| crystal | symmetry | case | theory | remark | result |
|---|---|---|---|---|---|
| rhombohedral NaSnSb | R3m | - | PET-OMat-S+D3(BJ) (machine-learned potential) | - | lowest optical phonon at the zone centre (negative if imaginary) 110.4 cm⁻¹ |
| trigonal NaLiTa$_2$S$_4$ | P$\bar{3}$m1 | - | optB88-vdW | - | formation energy -1.55 eV/atom |
| rhombohedral Sn$_3$Ge$_2$ | R3m | - | PET-OMAD-S (machine-learned potential) | - | elastic constant C44 18.43 GPa; Poisson's ratio (Hill average) 0.297; Vickers hardness (empirical estimate) 3.243 GPa; longitudinal speed of sound in a polycrystal 3.649 km/s; transverse speed of sound in a polycrystal 1.959 km/s; elastic Debye temperature 210.2 K |
| cubic Ba$_2$AuAs | Fm$\bar{3}$m | fixed Ba$_2$AuSb cell | DFT-HSE06 | - | calculated band gap 0.95 eV |
| cubic BaCd$_2$ | Fd$\bar{3}$m | - | HISS | - | calculated band gap 0.00 eV |
| monoclinic Sr$_6$S$_5$Te | C2/m | fixed Ba$_6$S$_5$Te cell | PET-OMAD-S (machine-learned potential) | - | lowest optical phonon at the zone centre (negative if imaginary) 49.20 cm⁻¹ |
| CaTlInBr3Cl | Cm | - | optPBE-vdW | - | volume 34.2 Å³/atom |
| tetragonal Mg$_2$Zr$_2$Zn | I4/mmm | - | PET-MAD-S 1.6 (machine-learned potential) | without LO-TO splitting | highest zone-center phonon 258 cm-1 |